harmonic transition-state theory on RPBE//rev-vdW-DF2 predicts that the dissociation of adsorbed H2 into 2 H adatoms on Mo(321) at a Cp coverage of 2.4 nm⁻² (slab area 1.67 × 10⁻¹⁴ cm² per cell) (remark: the layer has a lower arrangement that the search missed) has a 200 °C forward rate constant, log10(k/s⁻¹) of 11.7, a 300 °C forward rate constant, log10(k/s⁻¹) of 11.9, a 400 °C forward rate constant, log10(k/s⁻¹) of 12.1, a log10 of the backward rate constant in site⁻¹ s⁻¹ at 300 °C and unit coverages of 5.1 and a log10 γ (reaction probability per gas-phase collision with the surface, no blocking by the layer, 300 °C) of -1.2.